Calculated properties

4H-carborundum, Sc_Si–Oᵢ center, 4H polytype, charge +1, spin 1, on the quasi-cubic site of Si, about C1 symmetry, nucleus: Si with 4 C at 1.83 to 1.88 Å, 1.83 Å from the atom with the most spin, mean of 2 alike by DD-PBE0 on HSE06 geometries (remark: the ground state is unsure; the isotropic part lacks core polarization) → ²⁹Si isotropic hf coupling (Axx + Ayy + Azz)/3 11.6 MHz, silicon-29 dipolar hyperfine coupling constant (A∥ − A_iso)/2 -0.21 MHz
diamond cubic Si (Fd-3m), Au on Si's site next to S on Si's site, charge 0, spin 1/2, about Cs symmetry, nucleus: Si with 3 Si at 2.32 to 2.36 Å and 1 Au at 2.38 Å, 2.38 Å from the atom with the most spin, mean of 2 alike by DD-PBE0 on HSE06 geometries (remark: the isotropic part lacks core polarization) → ²⁹Si isotropic hf coupling (Axx + Ayy + Azz)/3 -98.5 MHz, silicon-29 dipolar hyperfine coupling constant (A∥ − A_iso)/2 -20.0 MHz